Ca1 Li1 N1 (P21/c, no. 14) (temperature: 300) was studied in Boltzmann equation in the hybrid HSE06, where its κl,avg (HSE06, T = 300 K) equals 2.21 W/(m·K), its phonon thermal conductivity κph in the direction where it is lowest, from the Boltzmann equation with HSE06 at 300 K equals 1.80 W/(m·K), its κph anisotropy ratio (max/min, 300 K, HSE06-BTE) equals 1.53, its HSE06 mean relative line width of the phonon modes at 300 K from the Peierls-Boltzmann equation equals 3.60 % and its κC/(κP + κC) at 300 K (phonon BTE, HSE06) equals 31.51 %.
Ba2LaTaO6 (P21/c) (temperature: 300) was studied in Boltzmann equation in the hybrid HSE06, where its κl,avg (HSE06, T = 300 K) equals 1.13 W/(m·K), its phonon thermal conductivity κph in the direction where it is lowest, from the Boltzmann equation with HSE06 at 300 K equals 1.09 W/(m·K), its κph anisotropy ratio (max/min, 300 K, HSE06-BTE) equals 1.06, its HSE06 mean relative line width of the phonon modes at 300 K from the Peierls-Boltzmann equation equals 6.90 % and its κC/(κP + κC) at 300 K (phonon BTE, HSE06) equals 42.05 %.
calcite-type aluminium orthoborate (temperature: 300) was studied in Boltzmann equation in the hybrid HSE06, where its κl,avg (HSE06, T = 300 K) equals 42.2 W/(m·K), its phonon thermal conductivity κph in the direction where it is lowest, from the Boltzmann equation with HSE06 at 300 K equals 40.64 W/(m·K), its κph anisotropy ratio (max/min, 300 K, HSE06-BTE) equals 1.06, its HSE06 mean relative line width of the phonon modes at 300 K from the Peierls-Boltzmann equation equals 0.56 % and its κC/(κP + κC) at 300 K (phonon BTE, HSE06) equals 1.09 %.
La1 O1 P1 Zn1 (R-3m, no. 166) (temperature: 300) was studied in Boltzmann equation in the hybrid HSE06, where its κl,avg (HSE06, T = 300 K) equals 8.5 W/(m·K), its phonon thermal conductivity κph in the direction where it is lowest, from the Boltzmann equation with HSE06 at 300 K equals 5.85 W/(m·K), its κph anisotropy ratio (max/min, 300 K, HSE06-BTE) equals 1.67, its HSE06 mean relative line width of the phonon modes at 300 K from the Peierls-Boltzmann equation equals 2.27 % and its κC/(κP + κC) at 300 K (phonon BTE, HSE06) equals 1.97 %.